Computed values

| Crystal | Symmetry | System | Method | Remark | Result |
|---|---|---|---|---|---|
| TaSbMo2O11 | #160 | - | PBE | doubtful: it includes the strain energy of another functional's geometry | E_form -1.88 eV per atom |
| Pb3SeO6 | Cmcm | at 6 GPa | HSE06@PBE | - | theoretical lowest direct bandgap 2.762 eV |